First-principles data

crystal; space group; case; theory; remark; surface energy [J/m²]; measured
Ba2HgPSb(010) slab; P2_1/m; 11.7-Å-thick slab; PBEsol; -; 0.68; -
PtCu2Al2(11-20) slab; P3m1; 6.1-Å-thick slab; r²SCAN+SOC; doubtful: it includes the strain energy of another functional's geometry; 1.45; -
Se(100) slab; Cmcm; 12.4-Å-thick slab; PBEsol+D3(BJ); doubtful: it includes the strain energy of another functional's geometry; 0.61; Se (P3121): mean surface energy 0.291 J/m² (sessile drop)
AgZn4; I4/mmm; (001) surface, 9.6 Å film; GAM; doubtful: it includes the strain energy of another functional's geometry; 1.19; -